Crystal	Space group	Case	Method	Remark	Result
wurtzite zinc monoxide	-	Pt interstitial defect (Pt_i)	HSE06	a lower state may be missing; this method missed its lab check on levels	PL band width W(300 K) for hole capture by the 0 state 0.53 eV
otherwise bare InN(10-10)	-	reaction In(CH3)2* + H* → InCH3* + CH4(g) (elimination from an adsorbed fragment; the group's CH3 leaves with the other site's H) at two bonded surface atoms (In-H and N-In(CH3)2), 1.61 nm² slab cell	transition-state theory on r2SCAN+rVV10	not checked against measurements; a lower path may exist; the surface rearranged as it relaxed	log k (base 10, s⁻¹) relative to the beginning of the reaction pathway, T = 400 °C 1.6; log k (base 10, s⁻¹) relative to the beginning of the reaction pathway, T = 550 °C 3.8; log k (base 10, s⁻¹) relative to the beginning of the reaction pathway, T = 700 °C 5.3
surface reaction W(C2H5)F_ads → WF_ads + C2H5_ads over W(110)	-	-	r2SCAN+rVV10//rev-vdW-DF2	the same calculation in rev-vdW-DF2 missed its lab check	E_a from the adsorbed reactant 0.83 eV
diamond (carbon)	-	nitrogen-vacancy (NV) center (NC–VC), M_tot = 0 μ_B at q = +1, M_tot = 1 μ_B at q = 0	r²SCAN	may be a broken-symmetry spin state; this method missed its lab check	donor level (0/+) above E_v 0.46 eV; donor level (0/+) below E_c 3.90 eV
titanium monoaluminide	#123	cleavage along the (110) plane, L10-ordered, one face Al-terminated and the other Ti-terminated, cut across a 1.41 Å interplanar gap	r²SCAN	r2SCAN probably overstates the clean faces' magnetism	largest magnetic moment on any atom after rigid separation by 1.9 Å 0.59 Bohr magnetons; largest magnetic moment on any atom after rigid separation by 2.6 Å 1.13 Bohr magnetons; largest magnetic moment on any atom after rigid separation by 3.6 Å 1.17 Bohr magnetons; largest magnetic moment on any atom after complete rigid separation 1.18 Bohr magnetons
alpha-quartz germanium(IV) oxide	#152	Hf–Si complex (HfGe–SiGe), charge +1, spin 1/2, about C1 symmetry, nucleus: Ge with 4 O at 1.73 to 1.74 Å, 4.4 Å from the atom with the most spin	HSE06	HSE06, which gave the structure, may spread the hole too far; the isotropic part lacks core polarization	isotropic ⁷³Ge hyperfine constant 1.35 MHz; uniaxial part (A∥ − A_iso)/2 of the Ge-73 hyperfine tensor -0.03 MHz
amorphous In-Zn mixed oxide with a molar In-to-Zn ratio of 1:5	-	Zn atom (bonded to 6 O; to 5 O without the defect; 2.76 Å from the defect) at interstitial H (charge -1; as a hydroxyl; nearest metals Zn at 2.4 Å, Zn at 2.5 Å, Zn at 2.7 Å, Zn at 2.8 Å and Zn at 2.8 Å)	LAK on r2SCAN geometries	such values missed their lab check; a learned potential made the glass; it may ionize in a larger cell; metals trap two of the electrons, and in HSE06 such forms are almost never as stable as charge +1	C_Q (e²qQ/h) of ⁶⁷Zn -7.0 MHz
monoclinic zirconium(IV) oxide	#14	In substituting for Zr (InZr), charge 0, spin 1/2, about C1 symmetry, nucleus: Zr with 7 O at 2.09 to 2.20 Å, 2.09 Å from the atom with the most spin	DD-PBE0 on HSE06 geometries	a lower, rearranged state exists	e²qQ/h (⁹¹Zr) -35.1 MHz; Voronoi spin population of the atom -0.018 electrons
amorphous In-Zn mixed oxide with a molar In-to-Zn ratio of 1:3	-	nearest metal to an H on metal at an O vacancy holding two H (charge 0)	r2SCAN ΔSCF	not checked against measurements; a learned potential made the glass; some sites include a lasting rearrangement of the glass	Zn 2p binding energy minus its mean value in the defect-free film (averaged over 11 Zn sites) 0.17 eV; minimum Zn 2p core-level binding-energy shift over 11 Zn sites (relative to the Zn mean in the defect-free film) -0.27 eV; highest Zn 2p core-level shift among 11 Zn sites, relative to the mean Zn 2p binding energy of the defect-free film 0.46 eV; intersite spread in the chemical shift of the Zn 2p photoelectron binding energy (1σ, restricted to the 11 sites where that atom is Zn) 0.19 eV
amorphous indium gallium zinc oxide with an atomic ratio of In:Ga:Zn = 3:1:1	-	Zn atom (neighbours O at 1.96, 2.01 and 2.03 Å; H at 1.68 Å; nearest metal In at 3.09 Å; 1.68 Å from the defect) at an O vacancy holding one H (charge -1; as H on metal; the missing O was bonded to 2 In and 2 Zn; nearest metals Zn at 1.9 Å, In at 2.2 Å, In at 2.3 Å, Zn at 2.3 Å and Zn at 3.0 Å)	r2SCAN ΔSCF	not checked against measurements; a learned potential made the glass; it may ionize in a larger cell; metals trap two of the electrons, and in HSE06 such forms are almost never as stable as charge +1; without the cell's charged background, about 0.2 eV higher per unit of positive charge	Zn 2p core-level binding energy shift relative to the Zn average in the defect-free film -0.05 eV
amorphous indium gallium zinc oxide with an atomic ratio of In:Ga:Zn = 1:2:1	-	O atom (bonded to 2 Ga and 1 Zn; 2.91 Å from the defect) at an O vacancy holding one H (charge +1; as H on metal; the missing O was bonded to 1 In and 2 Ga; nearest metals Ga at 1.8 Å, Ga at 2.2 Å, In at 3.3 Å, In at 3.4 Å and Ga at 3.5 Å)	r²SCAN	not checked against measurements; a learned potential made the glass; without the cell's charged background, about 0.2 eV higher per unit of positive charge; with the core hole its sign may differ	initial-state O 1s core-level binding energy shift relative to the O average in the defect-free film -0.30 eV; initial-state chemical shift of the O 1s XPS binding energy from the same atom's defect-free value 0.04 eV
the transition state of the gas-phase protolysis Ti(N(CH3)2)3Cp + CH3OH → Ti(N(CH3)2)3(CH3O) + CpH	-	singlet path	ωB97X-D3(BJ)	-	magnitude of ν_imag 1209 cm-1; total Hirshfeld charge of the reactant 1 fragment -0.02 e
Pd(100) + 0.8 Cl/nm² (adsorbed on the bare surface)	-	lateral cell area of 1.21 nm²	r2SCAN+rVV10	its electronic state is in doubt; r2SCAN+rVV10's magnetism here may be an artefact	mean Bader charge of added Cl bonded to 4 Pd -0.43 e; mean Cl-Pd bond distance for added Cl coordinated to 4 Pd 2.525 Å
amorphous Ga-Zn oxide (Ga:Zn = 1:1)	-	Zn atom (bonded to 4 O at 1.93 to 2.03 Å) (the higher in coupling of 2 such), defect-free, quenched sample 4	HSE06 on r2SCAN geometries	such values missed their lab check; a learned potential made the glass	C_Q (e²qQ/h) of ⁶⁷Zn 16.6 MHz
InSb (F-43m) with Y replacing 3.12% of the In atoms (4.5×10²⁰ cm⁻³)	-	ordered doping with neutral centers, lattice parameters constrained to undoped r2SCAN+rVV10 values, excluding spin-orbit coupling	LAK on r2SCAN geometries	not checked against measurements	host-band free-carrier density normalised to the dopant density 0.00
SiO2 on fully strained Si0.75Ge0.25(110) (a_∥ = a_Si)	-	Si dangling bond (backed by three Si, a centre of the Pb family) near the interface, 0.7 Å into the Si0.75Ge0.25 from interface 2, total charge 0, reaction: Si• + H2O → Si-OH + H	r2SCAN + harmonic transition-state theory	one path at one site in one model; the bonds that change differ from those named; the released atom ends up bonded, not free; the products have a lower arrangement; only H's modes are counted; no tunnelling; not checked against measurements	deuterium kinetic isotope effect (k_H/k_D) for the backward reaction at 125 °C 2.1; deuterium kinetic isotope effect (k_H/k_D) for the backward reaction at 400 °C 1.7
VN/Ga0.67Sc0.33N/VN stack in short circuit ((0001)-oriented wurtzite film, V-terminated (111) electrodes)	-	rock-salt VN contacts strained to fit a film 8 cation layers thick, ordered alloy with the less common cation in zigzag chains, single polarization domain	r2SCAN+rVV10	not checked against measurements	mean bulk cation–anion polar displacement along the out-of-plane direction 0.58 Å
the reaction CH3NH* → CH2NH* + H* on Si-terminated HfSi(210) (axes b < c < a)	-	-	rev-vdW-DF2	this method missed its lab check	E_a from the adsorbed reactant 0.90 eV
gaseous AlCl2(OH2)	-	name: aquadichloroaluminium	binary-encounter-Bethe (BEB) theory on G0W0 levels//ωB97X-D3(BJ)	this method missed its lab check	maximum total electron ionization cross section σ_max 12.6 Å²
an adlayer of N(CH3)3 on Al/Cu-terminated θ-CuAl2(101)	-	1.41 nm² cell	rev-vdW-DF2	-	φ (coverage 2.8 nm⁻²) 2.30 eV; average QTAIM (Bader) charge per adsorbate at 2.8 nm⁻² -0.13 e
gaseous WCl5(SH)	-	name: pentachloro(sulfanyl)tungsten	binary-encounter-Bethe (BEB) theory on G0W0 levels//ωB97X-D3(BJ)	not checked against measurements	rate coefficient for ionization by electron impact (Maxwell–Boltzmann distribution, k_BT_e = 2 eV) 5.9e-16 m³/s; rate coefficient for ionization by electron impact (Maxwell–Boltzmann distribution, k_BT_e = 3 eV) 5.4e-15 m³/s; rate coefficient for ionization by electron impact (Maxwell–Boltzmann distribution, k_BT_e = 5 eV) 3.7e-14 m³/s; rate coefficient for ionization by electron impact (Maxwell–Boltzmann distribution, k_BT_e = 10 eV) 1.9e-13 m³/s
the reaction Ir(C2H4)2(Cp)* + H* → Ir(C2H4)2* + CpH* on Ir(211) precovered with 5.5 H per nm²	-	1.82 nm² cell	optB88-vdW//rev-vdW-DF2	the same calculation in rev-vdW-DF2 missed its lab check on clean surfaces' barriers; the clean surface was searched harder than the layer; an earlier saddle may be higher; the clean surface's cell may differ in width; the clean surface's value is doubtful	change in apparent activation energy relative to the clean surface, both measured from the gas phase 1.12 eV
interstitial C near the interface of Al2O3 on 4H-SiC(0001)	-	0.5 Å into the amorphous Al2O3 from interface 2, the C face, (000-1), of 4H-SiC against Al2O3, bonded to 1 C + 3 Si at charge +2, bonded to 2 Al + 1 C + 1 Si at charge -4	HISS	one site in one model; includes a wider rearrangement of the stack; involves a charge that breaks a bond of the interface's own; not converged with the cell's size; its depth differs with its charge; the same calculation in HSE06 missed its lab check	effective correlation energy U_eff at charge state 0 1.35 eV
HF-assisted oxidation by H2O2 in water of the Si-Ge bond in a Si(GeH3)3-GeH3 cluster representing SiGe	-	microsolvated by 3 additional waters, 1 M etchant with its components preassociated, oxidation in a single step	PBE0-D3(BJ)/SMD//B3LYP-D4	this method missed its lab check	ΔG of the reactant complex vs. separated reactants (25 °C) 21.2 kJ/mol; Gibbs energy barrier ΔG‡ from separated reactants, new Si-O and Ge-O bonds, cleaved Si-Ge and O-O bonds and 4 H transfers, 25 °C 134.5 kJ/mol; relative Gibbs energy of the post-reaction complex (25 °C, separated reactants as zero) -371.5 kJ/mol
clean NiAl(110) surface with an adsorbed Zn_4 cluster	-	energetically best arrangement flat on the substrate	r2SCAN+rVV10	-	min. d(Zn–Zn), intracluster 2.46 Å; distance to the nearest surface Ni atom 2.33 Å; sum of the Bader charges of the cluster atoms -0.10 e; Hirshfeld net spin population N↑ − N↓ of the cluster 0.0 Bohr magnetons; metal–support adhesion energy of the whole cluster, with the free cluster held in its adsorbed shape (positive if bound) 5.84 eV
W(110)/amorphous Al2O3/W(110) with an excess of 6.2 O atoms nm⁻²	-	W atom (bonded to 2 O at 2.10 to 2.17 Å and 7 W at 2.64 to 3.19 Å; bonded to the added O; in the electrode's outer plane) at interstitial O (1.4 Å outside the electrode's outer plane) in a stack	LAK ΔSCF on r2SCAN geometries	atoms' shifts narrowly missed their lab check; one small model of the interface; the stack has a lower, rebuilt form	W 4f7/2 core-electron binding energy (CEBE) from the Fermi level, with one-line calibration to experiment 31.33 eV; W 4f binding energy shift with respect to the average peak position within the electrode without the defect 0.14 eV
one adsorbed In atom on an Rh(110) substrate	-	-	PBEsol	-	energy change upon incorporation by exchange with a surface atom 0.366 eV
clean α-Al2O3(1-102)	-	Si atom (bonded to 3 C and Cl) of intact adsorbed SiMe3Cl, adsorbed at a surface density of 0.82 × 10¹⁴ per cm²	HSE06 ΔSCF on r2SCAN+rVV10 geometries	its lab check passed, but had no case like this; at best metastable, as a reacted form is lower	Si 2p3/2 core ionization energy (relative to the vacuum level of the surface with no adsorbate, calibrated using one experimental peak) 106.98 eV
amorphous In-Zn mixed oxide with a molar In-to-Zn ratio of 2:1	-	Zn atom (bonded to 4 O; to 5 O without the defect; 3.89 Å from the defect) at interstitial H (charge +1; as a hydroxyl; nearest metals In at 2.6 Å, In at 2.7 Å, In at 2.8 Å, In at 2.9 Å and In at 3.0 Å)	LAK on r2SCAN geometries	such values missed their lab check; a learned potential made the glass	C_Q (e²qQ/h) of ⁶⁷Zn -20.5 MHz
boundary diffusion of In along the commensurate (coincidence) Cu(111)/3C-SiC(111) interface, Si termination	-	13:9 lattice match, 13.9° rotation, strains of -1.4% and -1.4% in SiC	r²SCAN	this method missed its lab check; an idealized interface	segregation energy relative to the most stable site in bulk Cu (negative = favourable) -0.06 eV
SiCl2OC(CH3)(CHC(CH3)(O))* → SiClOC(CH3)(CHC(CH3)(O))* + Cl* on Sc/Si-terminated ScSi(010) (axes c < a < b)	-	-	optB88-vdW//rev-vdW-DF2	not checked against measurements	reaction energy with each species adsorbed separately -1.20 eV
beta-Ga2O3	C2/m	Zn on Ga's site, on the Ga site with 4 O neighbours at a mean 1.84 Å, net spin 1 μB at charge 0 and 0 μB at charge -1, in a metastable form at charge -1	HISS	-	ΔQ (0/-1) 2.91 amu^½ Å; maximum ionic displacement between the 0 and -1 charge states 0.22 Å